Calculated properties

1. bare W(110), reaction HfCl4 → HfCl4* (between the inhibitors) at a full inhibitor layer of diethyl disulfide (bound by Et2S2 → 2 C2H5S*; 2.7 per nm²), less one molecule per cell,, 1.48 nm² cell, gas at 10 Pa: transition-state theory on optB88-vdW//r2SCAN+rVV10 (remark: not checked against measurements; from a constrained structure, not a true saddle; the inhibitors move aside, over an unknown barrier; the top may be a constrained point on the way into the layer; with estimated vibrations) log10(r$_{net}$ / s⁻¹) per site at 150 °C, competing reactions neglected 4.2, log10(r$_{net}$ / s⁻¹) per site at 250 °C, competing reactions neglected 4.1, log10(r$_{net}$ / s⁻¹) per site at 350 °C, competing reactions neglected 2.8
2. sapphire (alumina), C-vacancy pair (CAl–VAl), charge +3, spin 5/2, about C1 symmetry, nucleus: O with 3 Al at 1.86 to 1.94 Å, 4.12 Å from the atom with the most spin, mean of 2 alike: r2SCAN on HSE06 geometries (remark: in a test radical the isotropic part was over 25% off the all-electron value) Fermi contact hyperfine coupling a$_{iso}$ of ¹⁷O -17.3 MHz, uniaxial hyperfine constant b of the oxygen-17 nucleus (A∥ = a + 2b) -21.5 MHz
3. InGaZnO$_{4}$ (amorphous, quench rate = 270 K/ps), In atom (with a share of the trapped electrons; neighbours O at 2.07, 2.17 and 2.43 Å; nearest metal Zn at 2.87 Å; 2.94 Å from the defect) at an O vacancy holding one H (charge -1; as H on metal; the missing O was bonded to 1 In, 1 Ga and 2 Zn; nearest metals Ga at 1.9 Å, Zn at 2.4 Å, Zn at 2.5 Å, In at 2.9 Å and Ga at 3.4 Å): HSE06 ΔSCF on r2SCAN geometries (remark: not checked against measurements; a learned potential made the glass; it may ionize in a larger cell; metals trap two of the electrons, and in HSE06 such forms are almost never as stable as charge +1; without the cell's charged background, about 0.2 eV higher per unit of positive charge) In 3d chemical shift in binding energy, referenced to the average of all In sites in the defect-free film -0.75 eV
4. NH$_{3}$-mediated water attack that cleaves the Si–O bond of Si(OSiH$_{3}$)$_{2}$(CH$_{3}$)-OSiH$_{3}$ (a molecular model of a low-κ organosilicate) in aqueous solution, 3 extra explicit H2O, [etchant] = 1 M, associative pathway: ωB97M-V/SMD//B3LYP-D4 (remark: this method missed its lab check) contribution of the gas-phase electronic energy to Δ‡G at T = 25 °C -23.5 kJ/mol, implicit-solvent correction to the activation free energy at 25 °C 16.7 kJ/mol, ZPE contribution to ΔG‡ at 25 °C 16.6 kJ/mol, thermal contribution to the activation enthalpy (excluding zero-point energy) at 25 °C -5.9 kJ/mol, -TΔS term in the Gibbs free energy barrier at 25 °C 71.1 kJ/mol
5. Si(110)–Cl surface, band of the antisymmetric Si-Cl stretch of Cl bonded to Si (2 modes per cell) at the reacting site after the step SiCl2(g) + Cl* → SiCl3* (at a surface Si atom), 1.3 nm² surface cell: GGA-PBEsol (remark: not checked against measurements; the product may have lower forms) IR intensity per cell from the dynamic dipole normal to the surface 0.1 km/mol
6. the reaction Me-amd* + O* → CH3NC(CH2)NCH3* + OH* on Ru(10-11), Me-amd: N,N'-dimethylacetamidinate: optB88-vdW//rev-vdW-DF2 (remark: not checked against measurements) ΔE$_{rxn}$ (species adsorbed separately) 0.49 eV
7. the aqueous conversion of [Sb(C2H6O7P2)(OH)(H2O)] (seesaw, singlet, ligand bound by 2 phosphoryl O, protonated at alcohol O and phosphoryl O ×2) to [Sb(C2H5O7P2)(H2O)2] (square pyramidal, singlet, ligand bound by 1 alcohol O and 2 phosphoryl O, protonated at phosphoryl O ×2), balanced by liquid water; ligand, in any protonation state: 1-hydroxyethane-1,1-diphosphonate: PBE0-D3(BJ)/SMD//B3LYP-D4 with no outer waters (remark: not checked against measurements) standard ΔG at 25 °C 8.1 kJ/mol
8. isolated system of one neutral carbon atom and one neutral neon atom, lowest state found, E$_{int}$/V$_{nn}$, with V$_{nn}$ the nuclear repulsion energy: scalar-relativistic r2SCAN (remark: not checked against measurements) ratio of the interatomic potential to the unscreened nuclear Coulomb repulsion at 0.3 Å 0.232, ratio of the interatomic potential to the unscreened nuclear Coulomb repulsion at 0.35 Å 0.193, ratio of the interatomic potential to the unscreened nuclear Coulomb repulsion at 0.4 Å 0.158, ratio of the interatomic potential to the unscreened nuclear Coulomb repulsion at 0.45 Å 0.128, ratio of the interatomic potential to the unscreened nuclear Coulomb repulsion at 0.5 Å 0.103, ratio of the interatomic potential to the unscreened nuclear Coulomb repulsion at 0.6 Å 0.0668
9. rhombohedral aluminum fluoride, interstitial N atom ($\mathrm{N_{i}}$): DD-RSH-CAM (remark: the guest may have taken a host atom's site) d$_{NN}$(N–F) at q = +3 1.32 Å, d$_{NN}$(N–Al) at q = -3 1.78 Å
10. face-centred cubic Ir(001) / C / face-centred cubic Ir(001) stack with C at 6.8 × 10¹⁴ cm⁻², stack order bottom → top, close-packed rows ∥: r²SCAN (remark: an idealized interface) mean Bader charge of the interlayer's C atoms -0.28 e, nearest-neighbor C-Ir distance (shortest) 2.05 Å
11. trimethyl(pyrrolidino)silane adsorbed on β-Si3N4(0001) with 6.0 F and 6.0 NH per nm², molecular adsorbate, areal density 0.67 nm⁻²: r2SCAN+rVV10 sum of the net atomic Bader charges over the adsorbate 0.04 e, adsorption-induced vacuum level shift -0.06 eV
12. hydroxylated m-HfO$_{2}$(001) (7.6 bridging OH/nm²) after adsorption of 7.6 HCl/nm², 1.05 nm² supercell: RPBE//r2SCAN+rVV10 change in the vacuum level from the unmodified surface, with potentials aligned deep in the slab 1.37 eV